Simulation summary

r²SCAN gives Ca6PS4 [Cmcm] a stiffness matrix element C44 of 27.1 GPa, a stiffness matrix element C55 of 34.5 GPa and a stiffness matrix element C66 of 46.3 GPa.

r²SCAN gives V4Mo4Cr [I4/mmm] a spectral reflectance R(λ) at 450 nm of 57 %, a spectral reflectance R(λ) at 550 nm of 59 %, a spectral reflectance R(λ) at 633 nm of 60 % and a spectral reflectance R(λ) at 650 nm of 61 %.

r²SCAN gives SrNi3As2 [C2/m] a spectral reflectance R(λ) at 450 nm of 40 %, a spectral reflectance R(λ) at 550 nm of 45 %, a spectral reflectance R(λ) at 633 nm of 47 % and a spectral reflectance R(λ) at 650 nm of 47 %.

r²SCAN predicts that Nd2WO6 [P212121] has an average Bader volume per Nd atom of 16.6 Å^3, an average Bader volume per W atom of 8.7 Å^3 and an average Bader volume per O atom of 14.4 Å^3.

r²SCAN predicts that Sc3Cu [Cmcm] has an average Bader volume per Sc atom of 17.0 Å^3 and an average Bader volume per Cu atom of 30.9 Å^3.

r²SCAN predicts that Pd2PtAu [R3m] has a plasma frequency of 5.49 eV, a root mean square (RMS) electron velocity on the Fermi surface of 4.02 ×10⁵ m/s, a resistivity–mean free path product (ρλ) of 8.25 ×10⁻¹⁶ Ω m², a plasma frequency along the direction where it is lowest of 3.76 eV, a Drude plasma energy (maximum over directions) of 6.18 eV and a resistivity scaling figure of merit ρλ for the best axis of 6.54 ×10⁻¹⁶ Ω m².

r²SCAN predicts that NbVWMo [F-43m] has an occupation n_4d per Nb atom of 4.4, a DOS-weighted average of E − E_F over occupied Nb 4d states of -2.07 eV, an occupation n_3d per V atom of 3.9, a DOS-weighted average of E − E_F over occupied V 3d states of -1.34 eV, an occupation n_5d per W atom of 4.9 and a DOS-weighted average of E − E_F over occupied W 5d states of -2.30 eV.

r²SCAN+rVV10 predicts that Sr5YTe6 [C2/m] has a bulk modulus B_0 of 41 GPa.

r²SCAN+rVV10 predicts that Nb2RhS6 [C2/m] has a bulk modulus B_0 of 49 GPa.

r²SCAN+rVV10 predicts that Rb2Ag2GeSe4 [Fddd] has a m*_DOS (electrons) of 0.26 mₑ, an effective density of states for electrons at T = 300 K of 3.3e+18 cm^-3, an energy offset of the second conduction band from the first of 0.87 eV, an effective mass (holes) of 1.3 mₑ, a DOS effective mass m*_DOS (holes) of 3.0 mₑ and a hole effective density of states (Nv) at 300 K of 1.3e+20 cm^-3.

HSE06 gives BaPtIrO6 [P312] a computed E_g^dir of 1.51 eV.

r²SCAN predicts that Ca2HfTaAs4 [P2/m] has an average Ca Bader charge of 1.39 e, an average Hf Bader charge of 1.84 e, an average Ta Bader charge of 1.56 e and an average As Bader charge of -1.55 e.

r²SCAN predicts that IrPt3Sn4 [P2/m] has a stiffness matrix element C46 of 1.8 GPa.

r²SCAN predicts that ZrPdAl2 [Pnma] has a NN Pd–Al separation of 2.51 Å and a NN Zr–Al separation of 2.89 Å.

r²SCAN gives Y3Sc [Imm2] an ε_2^inter(0.5 eV) of 27, an ε_2^inter(0.75 eV) of 29, an ε_2^inter(1 eV) of 27, an ε_2^inter(1.25 eV) of 24, an ε_2^inter(1.5 eV) of 21 and an ε_2^inter(2 eV) of 20.

r²SCAN+rVV10 gives NbSBr3 [C2/c] an electron effective mass of 3.30 mₑ.

r²SCAN+rVV10 predicts that Sr8Ge3N4 [Cc] has a NN Ge–N separation of 1.85 Å, a NN Sr–N separation of 2.38 Å and a NN Sr–Ge separation of 2.90 Å.

r²SCAN predicts that Ag6InBi [Pmm2] has a V_zz at the In nucleus of 1.38 ×10²¹ V/m², an asymmetry parameter η of the In EFG tensor of 0.04, an unsigned quadrupole coupling constant (QCC) of In of 25.7 MHz, a frequency of the uppermost In NQR line of 4.29 MHz, a V_zz at the Bi nucleus of -10.9 ×10²¹ V/m² and an asymmetry parameter η of the Bi EFG tensor of 0.26.

r²SCAN gives Y5Pt [C2/m] an average Y Bader charge of 0.55 e and an average Pt Bader charge of -2.76 e.

r²SCAN predicts that La2Ni16Cu [R3m] (remark: metallic, and in good metals electrons carry most of the heat) has a ratio of bulk modulus to shear modulus of 2.13, a compressional wave velocity of 5.37 km/s, a transverse speed of sound of 2.88 km/s, an average sound velocity of 3.22 km/s, a Debye temperature of 410 K and a theoretical minimum κ_L of 1.1 W/(m K).

r²SCAN+rVV10 gives C14H12CoN4O2 [C2/c] a formation energy per atom of -0.14 eV per atom.

r²SCAN predicts that Na2CoCuH6 [P-3m1] has an unsigned quadrupole coupling constant (QCC) of Co of 20.1 MHz, a frequency of the uppermost Co NQR line of 4.30 MHz, a V_zz at the Cu nucleus of -10.5 ×10²¹ V/m², an asymmetry parameter η of the Cu EFG tensor of 0.00, an unsigned quadrupole coupling constant (QCC) of Cu of 55.9 MHz and a frequency of the uppermost Cu NQR line of 27.9 MHz.

r²SCAN predicts that LaPtCuIn5 [Imm2] has an unscreened Drude plasma energy of 4.12 eV, a smallest principal value of unscreened ħω_p of 3.59 eV, a lowest-energy plasmon of 12.12 eV, a negative of the ratio of the real to the imaginary part of the permittivity at 633 nm of 0.26, a fraction of incident sunlight absorbed by an opaque specimen of 35 % and a visible transmittance T_vis at a film thickness of 10 nm of 17 %.

HSE06 predicts that NiIrS4 [P21/c] has a computed bandgap of 0.77 eV.